Computed values

Within r2SCAN+SOC, AlAs2Ga2N in P3m1 (keeping the In2AlNAs2 lattice) is found to have a density of states within about 0.2 eV of the Fermi level of 0.101 states/eV per atom.